DFT results

Cu2SiS3 in Cmc21, -1% uniaxial strain along [100] | SevenNet-l3i5 (machine-learned potential) | energy relative to the unstrained cell 0.444 meV/atom | uniaxial stress, positive in tension -0.798 GPa
stibnite antimony trisulfide, +2% axial strain in the [001] direction | r2SCAN+D3(BJ) | energy relative to the unstrained cell 1.038 meV/atom | uniaxial stress, positive in tension 0.645 GPa
TaNi5 in F-43m, +2.4% uniaxial strain along [111] | PET-MAD-S 1.6 (machine-learned potential) | energy relative to the unstrained cell 6.323 meV/atom | uniaxial stress, positive in tension 7.228 GPa
β-Si3N4 in P63/m, -2.25% uniaxial strain along [11-20], other dimensions held | PBEsol | energy relative to the unstrained cell 6.796 meV/atom | uniaxial stress, positive in tension -9.274 GPa